First-principles data

According to HISS, a Si dangling bond (backed by two Si and one Ge, a centre of the Pb family) with B in place of the Si near the interface of SiO2 layer on Si0.5Ge0.5(001) strained to match silicon in-plane (at a depth of 0.9 Å in the Si0.5Ge0.5 from interface 1) (remark: one site in one model; the same calculation in HSE06 missed its lab check) has a Fermi level position above the Si0.5Ge0.5 VBM where the stable charge state changes between 0 and -1 of 0.85 eV.
According to HSE, a Si dangling bond (backed by two Si and one Ge) near the interface of HfO2/SiO2 on Si0.5Ge0.5(001) strained to Si (0.6 Å into the Si0.5Ge0.5 from interface 1, the upper (001) face of Si0.5Ge0.5 against SiO2) (remark: one site in one model; one charge is only metastable; this method failed its lab check on Si and SiC) has a Fermi level position above the Si0.5Ge0.5 VBM where the stable charge state changes between +1 and 0 of -0.21 eV.
At the r²SCAN level, interstitial H near the interface of pseudomorphic Si0.5Ge0.5 on Si(001) (8.1 Å from interface 1 toward the Si0.5Ge0.5 bulk, bonded to 1 Ge and 1 Si when q = +1, to 1 Si when q = -1) (remark: one site in one model; one charge is only metastable; the same calculation in HSE06 missed its lab check) shows a Fermi level position above the Si0.5Ge0.5 VBM where the stable charge state changes between 0 and -1 of -0.19 eV.